* Cu₇Ni₃ in No. 12: EAM (force field) bulk modulus B 151 GPa
* La2Rh3Al in R-3m: HSE06 bulk modulus B 115 GPa
* MnTiF6 in R-3: PBEsol bulk modulus B 12 GPa
* CoTiGe in No. 186: HSE06 bulk modulus B 176 GPa
* BiInLiCs in No. 160: PET-OMAD-S (machine-learned potential) bulk modulus B 16 GPa
* ZnPd₂RuSc₄ in No. 166: PBEsol bulk modulus B 118 GPa
* Cd4SeTe3 in P3m1, on the lattice of Cd4STe3: SevenNet-0 (machine-learned potential) bulk modulus B 40 GPa
* Sn₄AgAuPd₂ in No. 164, constrained to the Pd₂AuCuSn₄ lattice: r2SCAN bulk modulus B 126 GPa